Calculated properties

r2SCAN predicts that orthorhombic CoSbSe(001) (#61) (no spin) has an ionization potential (IP) of 5.18 eV.
r2SCAN predicts that the (001) surface of CdAsP (P41212) has an ionization potential (IP) of 4.78 eV.
r2SCAN gives orthorhombic Li2ZnAl2(CN2)5(510) (#20) an ionization potential (IP) of 6.14 eV.
r2SCAN+rVV10 predicts that rhombohedral PtSnO3(0001) (#148) has an ionization potential (IP) of 5.24 eV.